Calculated properties

The (11-21) surface of ScPd2B (space group P6222) was studied in r²SCAN, where its surface energy equals 1.8 J m⁻².
Within a constant relaxation time in r2SCAN, Ti3AlC2 (space group P63/mmc) (temperature: 300, doping: 20) is found to have a thermopower at 300 K for electron doping of 10²⁰ cm⁻³ within the constant scattering time approximation of 12 μV K⁻¹ and a CRTA Seebeck coefficient α at a p-type carrier density of 10²⁰ cm⁻³ and 300 K of 12 μV K⁻¹.
the monoclinic ordered AgI1.5Br0.5(10-1) surface (space group P21/m) was studied in r2SCAN+rVV10, where its E_vac − E_VBM equals 5.9 eV.
tetragonal La2WO6 (space group I-42m) was studied in PBE0, where its magnetic moment per atom equals 0.0 μB/atom.
rhombohedral Nd6SbO12 (space group R-3) was studied in r²SCAN (remark: 4f levels left out), where its calculated VBM–CBM gap equals 0.0 eV.
Cs6Ni5F16 (space group Cmce) was studied in r2SCAN+DMFT at 600 K, where its magnetic-ion contribution to the states at the poorer edge of that gap equals 72 %.
B1 YN was studied in derived from r2SCAN and from AFQMC on cohesion (with the RPA's size correction), where its volume-normalised AFQMC cohesive energy equals 0.4434 eV/Å³.
the triclinic RbHSeO3(001) surface (space group P-1) was studied in r²SCAN, where its surface energy equals 0.1 J m⁻².
hexagonal Hf2AlB6 (space group P6/mmm) was studied in r²SCAN, where its formation energy per atom equals -0.7 eV atom⁻¹.
Within GW (G₀W₀@r2SCAN), Cs3AuSn4 (space group Pmmn) (start: r²SCAN) is found to have a calculated VBM–CBM gap of 1.3 eV.
Within r2SCAN+rVV10, rhombohedral Ba3Y4O9 (space group R32) is found to have a shear modulus of elasticity of 51 GPa and an E-modulus of 133 GPa.
Within r²SCAN, In6ReO12 (space group R-3) is found to have a largest site-resolved magnetic moment of 0.43 μ_B, a saturation magnetisation μ_0M_s of 0.00 T and a FM stabilisation energy against the most favourable competing order of -1 meV per magnetic atom.
orthorhombic Lu5Pt4 (space group Pnma) was studied in PBEsol+DMFT at 600 K with a fixed double counting, paramagnetic, where its DMFT gap in the paramagnetic phase equals 0.0 eV, its DFT+DMFT mass enhancement factor equals 1.01, its DMFT Sommerfeld coefficient Cel/T per formula unit equals 12.0 mJ/(mol K²), its instantaneous on-site magnetic moment m_inst (DMFT) equals 0.925 μ_B and its long-time μ_loc (DMFT) equals 0.01 μ_B.
AuBe5-type ZrNi5 (space group F-43m) was studied in r2SCAN+DMFT at 600 K with a fixed double counting, paramagnetic, where its DMFT gap in the paramagnetic phase equals 0.0 eV, its largest single-axis instantaneous local moment from dynamical mean-field theory equals 1.01 μ_B and its largest long-lived local moment of the paramagnet along a single axis from dynamical mean-field theory equals 0.31 μ_B. As measured, ZrNi5 (F-43m) has a band gap of 0 eV (AuBe5 type, a metal, no gap).
Within r²SCAN, the (110) surface of AlAsO4 (space group I41md) is found to have a surface energy of 1.1 J m⁻².
SiSe (space group Pnma) was studied in r²SCAN, where its mass density equals 3.85 g cm⁻³, its energy relative to the most stable decomposition products equals 437 meV/atom and its cohesive energy equals 3.55 eV atom⁻¹.